DFT results

formula  space group  system  method  remark  result
TaW3N4  Amm2, No. 38  -  vdW-DF-cx  -  density of states N(E) averaged over approximately EF ± 0.2 eV 0.449 states/eV per atom
fluorite-type PtAl2  Fm-3m  +2.4% uniaxial strain along [111]  rev-vdW-DF2  -  density of states N(E) averaged over approximately EF ± 0.2 eV 0.404 states/eV per atom; average Fermi velocity 9.654 10⁵ m/s; strain energy 3.902 meV atom⁻¹; uniaxial stress σ (positive in tension) 2.758 GPa
KNa2CuO2  I4/mmm, No. 139  -  WC  -  formation energy per atom -1.18 eV per atom
Mg3Co2Cu  Cmmm, No. 65  -  vdW-DF-cx  -  cell volume per atom 14.1 Å³ per atom
In3ScAl2Sb6  Pmm2, No. 25  -  r²SCAN  -  electron effective mass m* 0.38 m_e
SiGe2  P-3m1, No. 164  -  AM05  -  formation energy per atom 0.02 eV per atom
Lu2Pd2Ge  Immm, No. 71  -  PBEsol  -  bulk modulus K 117 GPa
Rb4ZnAs2  R-3m, No. 166  -  PBEsol  -  C13 6.66 GPa; C33 35.79 GPa; C44 4.01 GPa; Poisson's ratio (Voigt–Reuss–Hill average) 0.298; longitudinal sound velocity vl (polycrystalline) 2.677 km s⁻¹; polycrystalline transverse sound velocity 1.435 km s⁻¹
ordered Hg0.4Mg0.6S  R3m, No. 160  -  r²SCAN  -  hole conductivity effective mass (directional harmonic mean) 0.451 m_e
AgLaO2  R-3m, No. 166  -  optPBE-vdW  -  cell volume per atom 19.8 Å³ per atom
SrCaPt3Zn  R3m  -1.5% uniaxial strain along [1-100]  r2SCAN+SOC  -  density of states N(E) averaged over approximately EF ± 0.2 eV 0.283 states/eV per atom; strain energy 2.286 meV atom⁻¹; uniaxial stress σ (positive in tension) -2.590 GPa
BaZnGe3  I4mm, No. 107  -  HSE06  -  cell volume per atom 22.7 Å³ per atom
HfMo3N4  Pm-3m, No. 221  -  PBEsol  -  cell volume per atom 10.3 Å³ per atom
CdIn2SnO6  R3, No. 146  -  r²SCAN  -  hole conductivity effective mass (directional harmonic mean) 1.956 m_e
CdAl4P4S  R3m, No. 160  -  MACE-MPA-0 (machine-learned potential)  -  cell volume per atom 21.6 Å³ per atom
ScBiAs2Se4Te2  Cm, No. 8  -  HSE06+D3(BJ)  doubtful: it includes the strain energy of another functional's geometry  ScAs3Se4Te2–ScBi3Se4Te2 mixing energy (Cm endmembers as reference) 0.515 meV atom⁻¹